P2Te2O9 (Cc, No. 9), absolute temperature 600 K
functional: DFT (r2SCAN)
median free path (heat carriers): 13 nm
median speed (heat carriers): 2.4 km/s
median lifetime (heat carriers): 4.9 ps

CuAuIn2Te4 (I-4, No. 82), absolute temperature 300 K
functional: r2SCAN+rVV10
median free path (heat carriers): 23 nm
median speed (heat carriers): 1.4 km/s
median lifetime (heat carriers): 19 ps

Ba2CaTeO6 (Fm-3m, No. 225), absolute temperature 600 K
functional: DFT (r2SCAN)
median free path (heat carriers): 3.5 nm
median speed (heat carriers): 2.8 km/s
median lifetime (heat carriers): 1.5 ps

KScS2 (R-3m), at 300 K
functional: DFT (r2SCAN)
median free path (heat carriers): 13 nm
median speed (heat carriers): 2.9 km/s
median lifetime (heat carriers): 4.9 ps

Gd4Al4O11 (Pm, No. 6), absolute temperature 300 K
functional: DFT (r2SCAN)
median free path (heat carriers): 86 nm
median speed (heat carriers): 3.2 km/s
median lifetime (heat carriers): 23 ps

MgPTe3 (C2/m, No. 12), absolute temperature 300 K
functional: r2SCAN+rVV10
median free path (heat carriers): 36 nm
median speed (heat carriers): 1.9 km/s
median lifetime (heat carriers): 17 ps

Hf7ZrO16 (P1, No. 1), absolute temperature 300 K
functional: DFT (r2SCAN)
median free path (heat carriers): 62 nm
median speed (heat carriers): 3.1 km/s
median lifetime (heat carriers): 17 ps

Ba2MnSe3 (Pnma), at 300 K
functional: r2SCAN+rVV10
median free path (heat carriers): 22 nm
median speed (heat carriers): 1.7 km/s
median lifetime (heat carriers): 13 ps

SrPbGeO4 (P212121, No. 19), absolute temperature 600 K
functional: DFT (r2SCAN)
median free path (heat carriers): 15 nm
median speed (heat carriers): 2.0 km/s
median lifetime (heat carriers): 7.3 ps

Nb3Si2 (P4/mbm, No. 127), absolute temperature 300 K
functional: DFT (r2SCAN)
median free path (heat carriers): 82 nm
median speed (heat carriers): 3.1 km/s
median lifetime (heat carriers): 29 ps

Ba3BPS7 (Pnma), at 300 K
functional: r2SCAN+rVV10
median free path (heat carriers): 14 nm
median speed (heat carriers): 2.0 km/s
median lifetime (heat carriers): 6.5 ps

ScIn2AlO6 (R3, No. 146), absolute temperature 300 K
functional: DFT (r2SCAN)
median free path (heat carriers): 110 nm
median speed (heat carriers): 3.7 km/s
median lifetime (heat carriers): 23 ps

Li2Cu2TeO6 (C2/m, No. 12), absolute temperature 300 K
functional: DFT (r2SCAN)
median free path (heat carriers): 34 nm
median speed (heat carriers): 3.3 km/s
median lifetime (heat carriers): 9.5 ps

Ti6O (P-31c), at 300 K
functional: DFT (r2SCAN)
median free path (heat carriers): 24 nm
median speed (heat carriers): 3.5 km/s
median lifetime (heat carriers): 7.3 ps

pyrite FeS2 (Pa-3), at 600 K
functional: DFT (r2SCAN)
median free path (heat carriers): 22 nm
median speed (heat carriers): 4.2 km/s
median lifetime (heat carriers): 5.7 ps

CrMoSe2S2 (P-6m2, No. 187), absolute temperature 600 K
functional: r2SCAN+rVV10
median free path (heat carriers): 57 nm
median speed (heat carriers): 3.2 km/s
median lifetime (heat carriers): 15 ps

AgPS2 (R-3, No. 148), absolute temperature 300 K
functional: DFT (r2SCAN)
median free path (heat carriers): 49 nm
median speed (heat carriers): 1.8 km/s
median lifetime (heat carriers): 20 ps

RbEuI3 (Cmcm, No. 63), absolute temperature 300 K
functional: r2SCAN+rVV10
median free path (heat carriers): 3.4 nm
median speed (heat carriers): 1.1 km/s
median lifetime (heat carriers): 3.8 ps

CdSiP2 chalcopyrite, absolute temperature 600 K
functional: DFT (r2SCAN)
median free path (heat carriers): 160 nm
median speed (heat carriers): 2.8 km/s
median lifetime (heat carriers): 47 ps

SbO2F (C2/c, No. 15), absolute temperature 300 K
functional: DFT (r2SCAN)
median free path (heat carriers): 52 nm
median speed (heat carriers): 4.2 km/s
median lifetime (heat carriers): 12 ps

LaAs2P3 (P21/m, No. 11), absolute temperature 300 K
functional: DFT (r2SCAN)
median free path (heat carriers): 12 nm
median speed (heat carriers): 2.2 km/s
median lifetime (heat carriers): 6.4 ps

CaCu(SeO3)2 (C2/c, No. 15), absolute temperature 600 K
functional: DFT (r2SCAN)
median free path (heat carriers): 5.6 nm
median speed (heat carriers): 2.3 km/s
median lifetime (heat carriers): 2.5 ps

AlPSe (C2/m, No. 12), absolute temperature 600 K
functional: r2SCAN+rVV10
median free path (heat carriers): 21 nm
median speed (heat carriers): 2.6 km/s
median lifetime (heat carriers): 7.9 ps

CuCr(PO4)2 (P21/m, No. 11), absolute temperature 300 K
functional: r2SCAN+U
median free path (heat carriers): 44 nm
median speed (heat carriers): 3.6 km/s
median lifetime (heat carriers): 12 ps